At the r²SCAN level, the (Ca_Hf + Ta_Hf) complex in monoclinic hafnia (charge -1) shows a mean QTAIM charge q(Hf) of 2 atoms 4.4 Å from the centre of the defect of 2.65 e and a Bader charge of one Hf atom 4.5 Å from the defect center of 2.65 e.